- R8 Ge: DFT-PBE ρ 5.587 g/cm³, mean distance to the closest neighbouring atom 2.509 Å, unit-cell parameter a 10.01 Å, c 5.965 Å, minimum distance from Ge to any other atom 2.504 Å; vs expt.: Ge (diamond, Fd-3m): density 5.3267 g/cm³ (300 K)